Calculated properties

[r2SCAN] V_O with added H near the a-Hf0.5Zr0.5O2/a-SiO2 interface, a-Hf0.5Zr0.5O2 side of interface 1, d = 0.3 Å (remark: one site in one model; a metastable level in HSE06; the passivant doesn't stay bonded at the defect; includes a wider rearrangement of the stack; the same calculation in HSE06 missed its lab check): (+3/+2) charge transition level above the VBM of amorphous Hf0.5Zr0.5O2 = 4.12 eV